First-principles data

MS2 run on HfSi4C5 (space group I-4, tetragonal), (100)-oriented surface, 3.5 Å thick film finished: vacuum work function = 4.41 eV
PBE run on Al3Ag, (100)-oriented slab, roughly 10 Å in thickness, a {111} face of the cubic parent, outermost aluminum substituted with magnesium finished: vacuum work function = 3.86 eV